Al₂AsInN₂ [I4̄m2, #119] was studied in LDA, where its DOS within ~0.4 eV of EF equals 0.149 states/eV per atom. Within PBEsol, AlSiTi [Pm, #6] is found to have a DOS within ~0.4 eV of EF of 0.486 states/eV per atom and a formation energy referenced to the Cmcm phases of TiSi₂ and TiAl₂ of -24.56 meV/atom. A W_Nb center in N₃NbTi₂ [I4/mmm, #139] (on 1 of 5 sublattice sites) was studied in r2SCAN, where its DOS within ~0.4 eV of EF equals 0.434 states/eV per atom. Within PBE, an O_N center in N₂TaW [P6̄m2, #187] (with 25% oxygen) is found to have a DOS within ~0.4 eV of EF of 0.311 states/eV per atom. Within PBE, an O_N center (next to 2 Hf and 4 Zr) in HfN₂Zr [C2/m, #12] (with 25% oxygen) is found to have a DOS within ~0.4 eV of EF of 0.344 states/eV per atom. Ge₂MgY₂ [P4/mbm, #127] was studied in LDA, where its DOS within ~0.4 eV of EF equals 0.319 states/eV per atom. CrMnSb₂ [Pnnm, #58] was studied in BLYP, where its DOS within ~0.4 eV of EF equals 0.676 states/eV per atom and its maximum spin magnetic moment on a single atom equals 2.807 μB. Within PBEsol, a Sb_Se center (site 2 of 3) in Cu₂SSe [P3m1, #156] (with 16.7% antimony) is found to have a DOS within ~0.4 eV of EF of 0.328 states/eV per atom. Within PBEsol, MoN [P63/mmc] is found to have a DOS within ~0.4 eV of EF of 0.402 states/eV per atom. Within PBEsol, a Va_Cr× center (site 3 of 3) in chromium(III) selenide [R3̄, #148] (simulation box of 30 atoms) is found to have a DOS within ~0.4 eV of EF of 0.447 states/eV per atom, a near-EF spin polarization of -2.29 %, a net spin magnetic moment per cell of 1.057 μB and a maximum spin magnetic moment on a single atom of 2.665 μB. Within PBE, a Va_Y× center (16-fold site) in FSi₂Y₃ [P4̄m2, #115] (simulation box of 24 atoms) is found to have a DOS within ~0.4 eV of EF of 0.541 states/eV per atom. MoNbSi₈Ti₄W₂ [Amm2, #38] was studied in PBE, where its DOS within ~0.4 eV of EF equals 0.479 states/eV per atom and its formation energy referenced to the Pmm2 phases of Ti₂WMoSi₄ and Ti₂WNbSi₄ equals -0.785 meV/atom.